Within HSE06 hybrid DFT, the Ca_Mg defect in MgSc2CSn (P2/m, No. 10) (substituted fraction x = 1/6) is found to have a ΔE_sub of 0.23 eV.
Within HSE06 hybrid DFT, the neutral Pb_S defect (next to 6 Pb) in PbSnS2 (R-3m, No. 166) (32-atom supercell) is found to have a calculated highest occupied to lowest unoccupied eigenvalue gap of 0.000 eV.